At the PBEsol on r2SCAN geometries level, Zn impurity in iridium monosilicide (Pnma) (chemical potentials bounded by the elemental phases or spontaneous vacancy formation, competing compounds not considered) (remark: the same calculation in r2SCAN missed its lab check) shows an equilibrium Ea for Si-vacancy-assisted diffusion from the ground-state site, Ir-rich of 3.01 eV and an equilibrium activation energy for diffusion by the Si vacancy mechanism, relative to its most stable site (Si-rich limit) of 6.60 eV.

According to PBEsol on r2SCAN geometries, Au impurity in nickel disilicide (Fm-3m) (chemical potentials bounded by the elemental phases or spontaneous vacancy formation, competing compounds not considered) (remark: the same calculation in r2SCAN missed its lab check) has an equilibrium Ea for Si-vacancy-assisted diffusion from the ground-state site, Ni-rich of 1.61 eV and an equilibrium activation energy for diffusion by the Si vacancy mechanism, relative to its most stable site (Si-rich limit) of 2.29 eV.